DFT results

Sc3Mo4 (I4/mmm), (001) surface by GGA-PBEsol => work function 3.09 eV
Tl4As2O7 (P-3m1) by r2SCAN+rVV10 => energy of formation -1.23 eV/atom